Calculated properties

[detailed balance with unit sticking on rev-vdW-DF2] CH2NH on a tetragonal MoSi2(110) surface terminated by both Mo and Si atoms (remark: this method missed its lab check on binding energies): log10 of the desorption rate constant in s⁻¹ at 200 °C = -4.4, log10 of the desorption rate constant in s⁻¹ at 300 °C = -0.5, log10 of the desorption rate constant in s⁻¹ at 400 °C = 2.2
[detailed balance with unit sticking on rev-vdW-DF2] CH2ICHO adsorbed on the Ru(0001) surface (remark: this method missed its lab check on binding energies; some starts fell apart, so it may be short-lived): log10 of the desorption rate constant in s⁻¹ at 200 °C = -4.1, log10 of the desorption rate constant in s⁻¹ at 300 °C = -0.2, log10 of the desorption rate constant in s⁻¹ at 400 °C = 2.5